* amorphous Fe48Y19Co17Ga16: DFT-r2SCAN (remark: a learned potential made the glass) vibrational specific heat (harmonic, T = 500 K) 0.376 J/(g K), vibrational specific heat (harmonic, T = 600 K) 0.378 J/(g K)